Relaxed structures from a DFT study of C on Si's site near the interface of SiO2 on the polar faces of 4H-SiC (model 3)

They can include metastable forms and reference structures, such as a clean host or a free molecule. Learned potentials proposed many of the starting structures, and made any amorphous part.

A periodic cell (C92H8O62Si118, charge -2), relaxed in r2SCAN:
280
Lattice="11.0972 0 0 -0.4268 11.089 0 -0.2774 0.1456 26.3739" pbc="T T T"
C 4.119 4.498 0.59
C 3.27 7.487 0.572
C 0.036 0.055 0.739
C 8.03 0.791 0.663
C 5.028 1.528 0.688
C 1.956 2.186 0.741
C 10.127 3.015 0.717
C 7.132 3.766 0.667
C 1.151 5.223 0.731
C 6.31 6.711 0.746
C 5.506 9.648 0.665
C 9.295 5.97 0.78
C 0.331 8.177 0.779
C 8.508 8.985 0.81
C 2.414 10.413 0.831
Si 3.714 2.755 1.228
Si 9.77 1.266 1.271
Si 6.736 2.03 1.305
Si 0.724 3.501 1.328
Si 8.847 4.245 1.314
Si 5.847 4.984 1.296
Si 2.864 5.742 1.255
Si 8.027 7.206 1.337
Si 5.009 7.943 1.291
Si 4.188 10.887 1.277
Si -0.107 6.459 1.359
Si 2.028 8.66 1.365
Si 10.227 9.448 1.401
Si 7.172 10.186 1.363
Si 1.624 0.547 1.613
C 9.729 1.279 3.19
C 6.728 2.024 3.19
C 3.723 2.763 3.152
C 0.747 3.501 3.216
C 8.855 4.239 3.203
C 5.859 4.983 3.182
C 2.885 5.734 3.164
C -0.098 6.463 3.238
C 8.016 7.22 3.217
C 5.009 7.945 3.185
C 2.04 8.669 3.248
C 7.165 10.167 3.231
C 4.17 10.891 3.188
C 10.176 9.429 3.272
C 1.614 0.546 3.398
Si 6.301 0.302 3.85
Si 8.44 2.513 3.836
Si 5.438 3.259 3.817
Si 2.459 4.004 3.823
Si 7.578 5.478 3.833
Si 4.584 6.219 3.827
Si 6.724 8.436 3.847
Si 3.344 1.051 3.883
Si 0.312 1.796 3.904
Si 10.566 4.739 3.857
Si 1.611 6.947 3.866
Si 9.726 7.699 3.876
Si 3.743 9.172 3.858
Si 0.767 9.889 3.941
Si 8.879 10.656 3.873
C 6.303 0.299 5.737
C 8.44 2.516 5.729
C 5.446 3.26 5.709
C 2.466 4.003 5.718
C 10.576 4.743 5.743
C 7.584 5.48 5.722
C 4.592 6.222 5.717
C 6.725 8.434 5.734
C 3.742 9.178 5.747
C 3.332 1.048 5.761
C 0.323 1.789 5.777
C 1.614 6.955 5.751
C 9.722 7.7 5.76
C 0.762 9.903 5.806
C 8.871 10.652 5.76
Si 5.874 4.989 6.35
Si 1.614 0.554 6.409
Si 9.716 1.29 6.393
Si 6.727 2.028 6.36
Si 3.745 2.777 6.372
Si 0.762 3.517 6.387
Si 8.869 4.247 6.363
Si 2.892 5.724 6.375
Si -0.092 6.469 6.39
Si 8.012 7.205 6.373
Si 5.019 7.942 6.376
Si 2.043 8.674 6.413
Si 10.146 9.419 6.419
Si 7.158 10.155 6.382
Si 4.173 10.898 6.392
C 6.726 2.027 8.232
C 3.739 2.776 8.239
C 8.881 4.253 8.235
C 5.877 4.991 8.222
C 2.891 5.729 8.25
C 8.019 7.209 8.248
C 1.609 0.553 8.288
C 9.721 1.286 8.26
C 0.769 3.516 8.259
C -0.086 6.48 8.267
C 5.018 7.943 8.253
C 2.037 8.681 8.289
C 10.148 9.424 8.3
C 7.159 10.15 8.262
C 4.164 10.897 8.264
Si 10.994 0.064 8.944
Si 8.012 0.794 8.884
Si 5.006 1.544 8.896
Si 2.045 2.281 8.924
Si 10.161 3.011 8.896
Si 7.167 3.759 8.852
Si 4.167 4.494 8.883
Si 1.186 5.241 8.912
Si 9.306 5.983 8.891
Si 6.312 6.718 8.876
Si 3.312 7.447 8.925
Si 8.446 8.923 8.932
Si 5.443 9.669 8.906
Si 2.461 10.404 8.936
Si 0.335 8.198 8.955
C 7.182 3.764 10.711
C 4.177 4.508 10.744
C 6.323 6.728 10.746
C -0.113 0.07 10.844
C 8.008 0.789 10.751
C 4.985 1.558 10.761
C 2.043 2.271 10.799
C 10.178 3.006 10.76
C 1.177 5.254 10.784
C 9.323 5.989 10.768
C 3.304 7.44 10.804
C 8.454 8.916 10.835
C 5.436 9.67 10.789
C 2.454 10.404 10.828
C 0.34 8.212 10.866
Si 6.705 2.037 11.308
Si 8.913 4.247 11.338
Si 5.885 4.992 11.316
Si 9.685 1.319 11.448
Si 8.029 7.166 11.443
Si 5.013 7.925 11.396
Si 7.153 10.157 11.404
Si 4.159 10.931 11.427
Si 1.608 0.568 11.457
Si 3.7 2.855 11.506
Si 0.815 3.533 11.458
Si 2.879 5.667 11.458
Si -0.074 6.473 11.47
Si 2.063 8.678 11.507
Si 10.153 9.444 11.521
C 6.694 2.024 13.121
C 5.889 5.003 13.128
C 8.978 4.257 13.16
C 1.605 0.585 13.333
C 0.926 3.581 13.344
C 2.495 3.994 13.252
C 2.863 5.556 13.342
C 5.009 7.884 13.268
C 7.138 10.134 13.274
C 4.154 10.948 13.327
C 9.653 1.348 13.363
C 3.671 2.926 13.423
C -0.05 6.483 13.376
C 8.039 7.123 13.36
C 2.091 8.666 13.455
C 10.158 9.465 13.469
Si 6.305 0.361 13.795
Si 4.598 6.102 13.847
Si 6.737 8.355 13.84
Si 0.321 1.859 13.912
Si 8.293 2.677 13.876
Si 5.596 3.336 13.928
Si 10.629 4.747 13.948
Si 7.577 5.269 13.892
Si 3.295 1.142 13.981
Si 1.671 6.884 14.047
Si 9.733 7.683 14.013
Si 3.843 9.179 13.981
Si 8.8 10.694 13.999
Si 0.815 9.971 14.066
C 7.188 3.761 15.12
O 6.439 0.551 15.416
O 0.059 1.781 15.498
O 4.811 5.938 15.47
H 9.713 7.664 15.495
O 6.707 8.249 15.466
O 3.248 0.933 15.609
O 10.254 4.886 15.558
O 4.228 9.14 15.613
O 8.462 10.675 15.635
O 1.686 6.979 15.707
O 0.999 10.153 15.712
H 7.203 3.759 16.204
O 1.794 3.643 16.328
Si 5.552 8.728 16.496
Si 7.115 11.086 16.454
Si 2.265 0.145 16.634
Si 0.805 2.536 16.763
Si 4.708 6.023 17.066
Si 10.488 4.756 17.157
Si 1.818 6.553 17.266
O 6.314 9.929 17.29
O 1.367 1.174 17.512
O 7.916 1.181 17.473
O 5.236 7.507 17.505
O 10.626 3.212 17.614
O 3.218 5.848 17.591
O 0.594 5.66 17.74
O 5.559 4.852 17.78
O 2.743 10.525 17.782
O 9.284 5.533 17.99
O 1.77 7.777 18.361
Si 7.623 1.661 18.955
O 7.062 3.172 19.035
Si 5.741 4.093 19.184
Si 9.616 6.27 19.401
O 10.482 7.659 19.445
Si 2.591 10.515 19.384
O 4.489 3.157 19.618
O 6.545 0.678 19.694
Si 0.911 8.183 19.671
O 9.007 1.582 19.796
O 1.186 9.789 19.814
O 3.851 9.605 19.893
O 8.175 6.68 20.015
O 3.087 0.91 20.066
O 5.976 5.205 20.341
O 10.384 5.17 20.347
O 5.883 7.863 20.521
Si 3.861 2.166 20.739
Si 6.773 6.54 20.775
Si 4.779 8.933 21.024
O 1.365 7.591 21.139
Si 6.287 0.597 21.298
Si 9.056 1.683 21.393
O 5.039 1.546 21.676
O 2.932 3.038 21.739
O 9.418 3.178 21.848
Si 10.353 4.493 21.801
O 5.579 10.156 21.754
O 10.139 0.659 22.013
O 7.613 1.217 22
O 3.811 8.137 22.041
O 2.821 5.692 22.088
Si 2.471 7.269 22.269
O 0.703 4.147 22.415
O 7.106 6.369 22.364
Si 2.306 4.246 22.598
O 9.656 5.549 22.793
O 8.735 9.637 23.253
Si 8.259 5.99 23.418
Si 9.501 11.054 23.444
O 2.018 7.59 23.84
O -0.127 11.006 24.117
O 2.709 4.181 24.19
O 8.663 7.276 24.297
Si 8.055 8.737 24.414
O 9.035 0.829 24.471
O 7.769 4.913 24.495
O 6.448 8.617 24.516
O 5.28 4.129 24.6
O 7.145 2.431 24.658
O 4.08 6.404 24.747
O 3.959 9.112 24.676
O 5.962 11.104 24.66
Si 3.166 7.729 25.032
Si 3.914 4.819 25.094
Si 7.594 0.992 25.187
Si 6.759 3.878 25.191
Si 5.383 9.676 25.185
Si 0.821 0.391 25.56
O 1.36 1.967 25.692
O 8.54 9.434 25.782
O 1.749 10.552 25.779
H 4.759 1.656 25.963
H 9.883 3.182 25.993
H 0.82 5.363 26.006
H 6.052 6.855 26.026
H 9.051 6.13 26.065
H 0.051 8.335 26.055

A periodic cell (C92H8O62Si118, charge -1, net moment 1 μB), relaxed in r2SCAN:
280
Lattice="11.0972 0 0 -0.4268 11.089 0 -0.2774 0.1456 26.3739" pbc="T T T"
C 4.119 4.497 0.59
C 3.27 7.487 0.574
C 0.036 0.054 0.741
C 8.03 0.79 0.664
C 5.028 1.527 0.69
C 1.956 2.185 0.742
C 10.127 3.014 0.719
C 7.133 3.766 0.668
C 1.151 5.223 0.733
C 6.31 6.711 0.749
C 5.506 9.647 0.667
C 9.295 5.97 0.782
C 0.331 8.176 0.781
C 8.507 8.984 0.812
C 2.414 10.412 0.834
Si 3.714 2.754 1.225
Si 9.77 1.265 1.268
Si 6.736 2.029 1.302
Si 0.724 3.5 1.327
Si 8.846 4.245 1.312
Si 5.846 4.983 1.293
Si 2.864 5.742 1.253
Si 8.026 7.206 1.335
Si 5.009 7.943 1.289
Si 4.188 10.886 1.275
Si -0.107 6.459 1.358
Si 2.028 8.659 1.364
Si 10.226 9.448 1.399
Si 7.172 10.186 1.361
Si 1.623 0.546 1.613
C 9.729 1.278 3.193
C 6.727 2.023 3.191
C 3.723 2.763 3.154
C 0.746 3.5 3.219
C 8.854 4.239 3.206
C 5.859 4.982 3.183
C 2.884 5.733 3.166
C -0.098 6.462 3.241
C 8.016 7.219 3.22
C 5.009 7.944 3.187
C 7.165 10.166 3.233
C 4.17 10.89 3.19
C 2.039 8.668 3.251
C 10.176 9.428 3.275
C 1.614 0.545 3.401
Si 6.301 0.301 3.846
Si 8.44 2.512 3.833
Si 5.437 3.258 3.813
Si 2.459 4.003 3.819
Si 7.577 5.477 3.831
Si 4.584 6.218 3.824
Si 6.723 8.435 3.843
Si 3.344 1.05 3.88
Si 0.311 1.794 3.901
Si 10.565 4.738 3.854
Si 1.611 6.946 3.864
Si 9.726 7.699 3.874
Si 3.743 9.171 3.855
Si 0.767 9.888 3.939
Si 8.879 10.655 3.87
C 6.302 0.298 5.739
C 8.44 2.515 5.731
C 5.446 3.259 5.712
C 2.465 4.002 5.721
C 10.575 4.742 5.746
C 7.583 5.478 5.726
C 4.591 6.22 5.72
C 6.725 8.432 5.737
C 3.742 9.176 5.749
C 3.331 1.046 5.764
C 0.322 1.788 5.779
C 1.613 6.954 5.754
C 9.722 7.698 5.762
C 0.762 9.903 5.81
C 8.87 10.651 5.762
Si 5.872 4.987 6.346
Si 1.613 0.553 6.406
Si 9.715 1.288 6.389
Si 6.727 2.026 6.354
Si 3.745 2.775 6.365
Si 0.761 3.515 6.381
Si 8.868 4.246 6.359
Si 2.891 5.724 6.369
Si -0.093 6.468 6.386
Si 8.011 7.203 6.369
Si 5.018 7.941 6.371
Si 2.042 8.673 6.408
Si 10.145 9.418 6.415
Si 7.158 10.153 6.377
Si 4.173 10.896 6.386
C 6.726 2.024 8.234
C 3.739 2.773 8.241
C 8.88 4.25 8.238
C 5.875 4.989 8.227
C 8.019 7.207 8.25
C 1.609 0.553 8.295
C 9.72 1.285 8.263
C 0.768 3.515 8.263
C 2.889 5.728 8.252
C -0.087 6.478 8.272
C 5.016 7.941 8.255
C 2.037 8.679 8.293
C 10.148 9.422 8.302
C 7.158 10.147 8.264
C 4.164 10.895 8.266
Si 7.167 3.757 8.847
Si 10.993 0.061 8.94
Si 8.012 0.79 8.879
Si 5.008 1.54 8.879
Si 2.044 2.283 8.917
Si 10.159 3.009 8.888
Si 4.164 4.492 8.875
Si 1.184 5.24 8.905
Si 9.304 5.981 8.888
Si 6.313 6.718 8.871
Si 3.312 7.445 8.916
Si 8.445 8.921 8.929
Si 5.444 9.666 8.9
Si 2.46 10.403 8.931
Si 0.334 8.198 8.951
C 7.179 3.761 10.711
C 6.321 6.725 10.745
C -0.113 0.069 10.844
C 8.007 0.785 10.751
C 4.996 1.543 10.758
C 2.05 2.284 10.812
C 10.171 3.002 10.768
C 4.163 4.496 10.752
C 1.182 5.246 10.791
C 9.323 5.987 10.77
C 3.305 7.443 10.811
C 8.453 8.914 10.837
C 5.436 9.665 10.788
C 2.453 10.404 10.828
C 0.338 8.21 10.868
Si 6.717 2.034 11.307
Si 8.905 4.25 11.341
Si 5.885 4.992 11.309
Si 9.68 1.308 11.449
Si 0.777 3.524 11.433
Si 2.885 5.703 11.43
Si 8.028 7.166 11.443
Si 5.02 7.926 11.399
Si 7.153 10.152 11.405
Si 4.159 10.913 11.428
Si 1.604 0.564 11.458
Si 3.752 2.799 11.454
Si -0.078 6.474 11.47
Si 2.054 8.684 11.51
Si 10.15 9.442 11.523
C 6.686 2.025 13.12
C 5.889 5.005 13.122
C 8.978 4.254 13.165
C 1.597 0.578 13.333
C 0.946 3.583 13.344
C 2.854 5.526 13.349
C 5.004 7.88 13.27
C 7.133 10.132 13.276
C 4.15 10.948 13.324
C 9.646 1.344 13.362
C 3.638 2.934 13.414
C -0.055 6.484 13.378
C 8.036 7.122 13.363
C 2.479 3.998 13.502
C 2.089 8.664 13.454
C 10.154 9.463 13.474
Si 6.303 0.357 13.8
Si 6.734 8.354 13.847
Si 0.314 1.845 13.914
Si 8.288 2.673 13.879
Si 5.605 3.348 13.919
Si 7.577 5.274 13.891
Si 4.607 6.1 13.853
Si 3.281 1.128 13.976
Si 10.621 4.756 13.953
Si 9.727 7.685 14.019
Si 3.84 9.177 13.987
Si 8.794 10.689 14.007
Si 1.658 6.89 14.05
Si 0.809 9.966 14.073
C 7.171 3.76 15.118
O 6.439 0.559 15.416
O 0.037 1.804 15.494
O 4.799 5.933 15.469
H 9.712 7.659 15.5
O 6.702 8.245 15.47
O 3.264 0.933 15.599
O 10.245 4.875 15.556
O 4.228 9.142 15.612
O 8.456 10.675 15.637
O 1.712 6.986 15.698
O 1.009 10.16 15.712
H 7.193 3.762 16.203
O 1.825 3.629 16.259
Si 5.55 8.729 16.503
Si 7.111 11.093 16.463
Si 2.282 0.15 16.637
Si 0.824 2.55 16.745
Si 4.709 6.018 17.073
Si 10.481 4.77 17.163
Si 1.827 6.567 17.267
O 6.308 9.933 17.288
O 1.382 1.19 17.491
O 7.917 1.188 17.473
O 5.231 7.505 17.503
O 10.664 3.23 17.61
O 3.216 5.843 17.589
O 0.601 5.666 17.707
O 5.562 4.846 17.773
O 2.755 10.533 17.782
O 9.285 5.543 17.991
O 1.773 7.787 18.356
Si 7.627 1.665 18.962
O 7.069 3.177 19.029
Si 5.745 4.094 19.186
Si 9.613 6.279 19.411
O 10.488 7.662 19.435
Si 2.599 10.521 19.389
O 4.493 3.159 19.614
O 6.547 0.681 19.693
Si 0.914 8.191 19.672
O 9.013 1.585 19.795
O 1.188 9.797 19.804
O 3.855 9.607 19.892
O 8.174 6.692 20.015
O 3.09 0.918 20.061
O 5.979 5.213 20.333
O 10.383 5.173 20.343
O 5.881 7.867 20.52
Si 3.864 2.171 20.741
Si 6.772 6.546 20.779
Si 4.78 8.937 21.029
O 1.369 7.597 21.135
Si 6.29 0.601 21.301
Si 9.063 1.685 21.395
O 5.042 1.551 21.675
O 2.934 3.044 21.735
O 9.422 3.181 21.844
Si 10.355 4.496 21.8
O 5.581 10.161 21.755
O 10.142 0.659 22.014
O 7.617 1.221 21.998
O 3.811 8.143 22.044
O 2.822 5.698 22.087
Si 2.472 7.273 22.27
O 0.705 4.153 22.411
O 7.106 6.37 22.366
Si 2.307 4.251 22.597
O 9.656 5.554 22.787
O 8.734 9.637 23.254
Si 8.26 5.991 23.419
Si 9.503 11.053 23.445
O 2.016 7.592 23.84
O -0.126 11.003 24.118
O 2.709 4.184 24.189
O 8.664 7.275 24.3
Si 8.056 8.737 24.416
O 9.038 0.829 24.472
O 7.773 4.912 24.496
O 6.449 8.616 24.52
O 5.281 4.13 24.601
O 7.146 2.43 24.659
O 4.08 6.405 24.749
O 3.958 9.114 24.679
O 5.963 11.104 24.661
Si 3.165 7.731 25.031
Si 3.914 4.821 25.091
Si 7.596 0.992 25.185
Si 6.761 3.879 25.188
Si 5.383 9.675 25.184
Si 0.822 0.39 25.559
O 1.361 1.966 25.695
O 8.542 9.433 25.785
O 1.749 10.55 25.783
H 4.759 1.655 25.965
H 9.883 3.182 25.994
H 0.819 5.362 26.008
H 6.052 6.855 26.027
H 9.051 6.131 26.067
H 0.051 8.334 26.057

A periodic cell (C92H8O62Si118, charge -1, net moment 1 μB), relaxed in r2SCAN:
280
Lattice="11.0972 0 0 -0.4268 11.089 0 -0.2774 0.1456 26.3739" pbc="T T T"
C 4.121 4.505 0.595
C 3.268 7.495 0.573
C 0.033 0.063 0.737
C 8.028 0.798 0.661
C 5.026 1.536 0.688
C 1.954 2.195 0.741
C 10.125 3.023 0.719
C 7.133 3.775 0.668
C 1.15 5.231 0.732
C 6.308 6.719 0.747
C 5.504 9.655 0.663
C 9.293 5.977 0.781
C 0.328 8.184 0.779
C 8.505 8.992 0.809
C 2.411 10.421 0.829
Si 3.712 2.762 1.228
Si 9.767 1.275 1.268
Si 6.734 2.038 1.303
Si 0.722 3.509 1.328
Si 8.846 4.253 1.316
Si 5.847 4.992 1.298
Si 2.862 5.749 1.256
Si 8.025 7.214 1.335
Si 5.008 7.951 1.29
Si 4.185 10.896 1.273
Si -0.109 6.467 1.359
Si 2.024 8.668 1.363
Si 10.224 9.456 1.398
Si 7.17 10.194 1.361
Si 1.62 0.555 1.61
C 9.725 1.287 3.19
C 6.723 2.033 3.189
C 3.718 2.772 3.154
C 0.742 3.509 3.218
C 8.851 4.247 3.207
C 5.855 4.991 3.184
C 2.881 5.741 3.165
C -0.102 6.47 3.24
C 8.012 7.226 3.218
C 5.005 7.952 3.185
C 2.035 8.677 3.248
C 7.161 10.175 3.229
C 4.165 10.9 3.186
C 10.171 9.437 3.272
C 1.609 0.555 3.398
Si 6.296 0.309 3.844
Si 8.434 2.52 3.835
Si 5.432 3.267 3.815
Si 2.454 4.012 3.822
Si 7.573 5.485 3.834
Si 4.579 6.226 3.825
Si 6.72 8.443 3.841
Si 3.339 1.059 3.879
Si 0.306 1.804 3.902
Si 10.561 4.747 3.857
Si 1.606 6.954 3.864
Si 9.722 7.706 3.874
Si 3.739 9.18 3.853
Si 0.762 9.897 3.937
Si 8.875 10.664 3.869
C 6.296 0.307 5.734
C 8.431 2.523 5.732
C 5.437 3.267 5.712
C 2.457 4.012 5.722
C 10.568 4.75 5.747
C 7.575 5.485 5.728
C 4.584 6.228 5.718
C 6.721 8.44 5.73
C 3.736 9.186 5.745
C 3.324 1.057 5.762
C 0.314 1.8 5.778
C 1.607 6.962 5.752
C 9.717 7.705 5.761
C 0.755 9.913 5.804
C 8.866 10.661 5.758
Si 1.604 0.564 6.404
Si 9.708 1.298 6.39
Si 6.716 2.034 6.355
Si 3.736 2.786 6.369
Si 0.753 3.526 6.387
Si 8.861 4.253 6.363
Si 5.862 4.995 6.351
Si 2.884 5.732 6.375
Si -0.098 6.475 6.39
Si 8.005 7.211 6.368
Si 5.014 7.949 6.364
Si 2.035 8.682 6.403
Si 10.139 9.426 6.411
Si 7.153 10.161 6.37
Si 4.167 10.908 6.383
C 6.71 2.033 8.235
C 3.725 2.786 8.245
C 8.871 4.256 8.242
C 5.86 4.995 8.231
C 8.011 7.212 8.247
C 5.014 7.949 8.24
C 1.597 0.564 8.29
C 9.71 1.296 8.264
C 0.759 3.525 8.269
C 2.881 5.739 8.256
C -0.093 6.483 8.274
C 2.027 8.691 8.279
C 10.14 9.429 8.296
C 7.154 10.156 8.252
C 4.157 10.909 8.261
Si 7.154 3.765 8.848
Si 10.981 0.066 8.934
Si 7.997 0.799 8.872
Si 4.989 1.556 8.888
Si 2.033 2.293 8.921
Si 10.153 3.018 8.896
Si 4.146 4.502 8.897
Si 1.183 5.249 8.925
Si 9.298 5.988 8.89
Si 6.303 6.723 8.869
Si 3.308 7.463 8.908
Si 0.328 8.204 8.947
Si 8.437 8.926 8.922
Si 5.44 9.672 8.882
Si 2.451 10.413 8.916
C 7.982 0.793 10.742
C 7.163 3.766 10.709
C 6.311 6.724 10.741
C 10.965 0.068 10.839
C 4.964 1.564 10.777
C 2.03 2.284 10.816
C 10.164 3.006 10.784
C 4.135 4.504 10.777
C 1.182 5.248 10.812
C 9.316 5.99 10.77
C 3.305 7.471 10.777
C 8.444 8.915 10.83
C 5.439 9.673 10.758
C 2.444 10.418 10.802
C 0.333 8.214 10.861
Si 6.692 2.045 11.307
Si 8.887 4.255 11.335
Si 5.859 4.993 11.314
Si 1.59 0.555 11.443
Si 9.652 1.303 11.433
Si 8.016 7.164 11.438
Si 5.015 7.94 11.383
Si 7.144 10.154 11.39
Si 4.159 10.907 11.392
Si 3.702 2.815 11.504
Si 0.779 3.523 11.455
Si 2.881 5.751 11.501
Si -0.078 6.476 11.472
Si 2.056 8.702 11.489
Si 10.141 9.436 11.517
C 6.648 2.034 13.121
C 5.856 5.001 13.124
C 8.949 4.251 13.16
C 5.054 7.92 13.249
C 1.569 0.548 13.321
C 9.57 1.298 13.346
C 2.914 5.842 13.304
C 7.131 10.132 13.261
C 4.18 10.892 13.269
C 0.847 3.454 13.372
C -0.045 6.483 13.38
C 8.027 7.117 13.361
C 2.073 8.744 13.42
C 3.559 2.796 13.509
C 10.138 9.449 13.475
Si 6.301 0.35 13.778
Si 0.207 1.746 13.835
Si 4.591 6.169 13.816
Si 6.741 8.369 13.836
Si 3.314 0.992 13.918
Si 8.248 2.67 13.872
Si 5.563 3.355 13.948
Si 10.602 4.746 13.905
Si 7.54 5.273 13.88
Si 3.851 9.163 13.947
Si 1.709 6.974 13.986
Si 9.723 7.665 14.011
Si 8.764 10.657 13.995
C 2.223 3.392 14.08
Si 0.793 9.96 14.056
C 7.149 3.759 15.124
O 6.434 0.554 15.399
O 4.865 5.981 15.441
O 3.413 0.759 15.536
O 0.007 1.767 15.454
O 2.084 3.373 15.507
O 10.26 4.809 15.529
H 9.703 7.636 15.495
O 6.711 8.272 15.467
O 1.786 7.187 15.649
O 4.219 9.14 15.59
O 8.448 10.666 15.635
O 0.993 10.172 15.716
H 7.184 3.766 16.209
Si 7.099 11.087 16.45
Si 1.008 2.519 16.46
Si 5.54 8.739 16.483
Si 1.97 11.166 16.583
Si 4.715 6.04 17.028
Si 10.581 4.842 17.101
Si 1.889 6.744 17.189
O 1.669 1.337 17.328
O 6.283 9.944 17.287
O 7.916 1.182 17.467
O 0.113 3.398 17.483
O 3.188 5.839 17.468
O 0.616 5.867 17.521
O 5.207 7.524 17.502
O 5.52 4.855 17.772
O 2.753 10.477 17.808
O 9.373 5.407 18.039
O 1.862 7.839 18.393
Si 7.605 1.658 18.953
O 7.034 3.166 19.003
Si 5.724 4.098 19.177
Si 9.666 6.224 19.434
O 10.539 7.61 19.418
Si 2.603 10.503 19.415
O 4.47 3.166 19.618
O 6.544 0.665 19.691
Si 0.944 8.188 19.689
O 8.998 1.618 19.785
O 1.178 9.802 19.83
O 3.855 9.599 19.932
O 3.084 0.916 20.047
O 8.21 6.635 19.992
O 5.984 5.212 20.323
O 10.459 5.15 20.376
O 5.929 7.869 20.505
Si 3.857 2.163 20.744
Si 6.8 6.533 20.765
Si 4.81 8.914 21.039
O 1.399 7.597 21.144
Si 6.289 0.587 21.3
Si 9.053 1.693 21.39
O 5.034 1.53 21.667
O 2.929 3.023 21.748
Si 10.375 4.479 21.838
O 5.6 10.145 21.762
O 9.411 3.187 21.85
O 10.132 0.662 22
O 7.609 1.228 21.989
O 3.858 8.086 22.043
O 2.807 5.67 22.093
O 7.135 6.361 22.348
Si 2.496 7.253 22.282
O 0.707 4.106 22.466
Si 2.311 4.226 22.626
O 9.677 5.561 22.796
O 8.737 9.644 23.248
Si 8.274 5.994 23.422
Si 9.501 11.063 23.44
O 2.027 7.594 23.837
O -0.127 11.023 24.109
O 2.725 4.17 24.208
O 8.666 7.285 24.293
Si 8.055 8.746 24.412
O 9.031 0.839 24.46
O 7.786 4.912 24.492
O 6.448 8.623 24.512
O 5.292 4.15 24.599
O 7.141 2.437 24.656
O 4.077 6.409 24.748
O 3.96 9.118 24.672
O 5.962 11.109 24.655
Si 3.168 7.737 25.038
Si 3.924 4.827 25.105
Si 7.593 0.999 25.185
Si 6.767 3.886 25.192
Si 5.383 9.682 25.184
Si 0.819 0.401 25.558
O 1.358 1.976 25.692
O 8.538 9.443 25.78
O 1.744 10.558 25.776
H 4.756 1.666 25.962
H 9.88 3.193 25.994
H 0.818 5.37 26.007
H 6.05 6.861 26.026
H 9.051 6.135 26.066
H 0.048 8.341 26.055
